Calculations on V2Ga5 [P4/mbm] with r2SCAN yield a theoretical band gap of 0.0 eV. Experimentally, it has a band gap of 0 eV (Mn2Hg5 type, a metal, no gap).

With r2SCANh, we obtain for a neutral vacancy on the Cd sublattice (VCd) in BrCd2PSe2Zn2 [P2221] (Cd-rich conditions) an E_form of 2.4 eV.

Calculations on Ba4V2O8Te [C2/m] with r2SCAN yield a net spin moment of 0.0 μB per atom.

With HSE06, we obtain for Au3NbTe4 [P-43m] a theoretical band gap of 1.6 eV.

Calculations on Ge2Th(130) surface [Cmcm] with r2SCAN yield an E_surf of 1.0 J/m2.

With HSE06, we obtain for Cs16PbTh7Se24 [Cm] a theoretical band gap including spin-orbit coupling of 1.27 eV, a density of 5.25 g/cm^3 and a signed distance to the hull of all other phases (positive above) of 30 meV per atom.

Calculations on Ge11O24Pd [C2] with r2SCANh yield a net spin moment of 0.0 μB per atom.

With r2SCAN+rVV10, we obtain for N3PSr2 [Cmce] a B_0 of 116 GPa.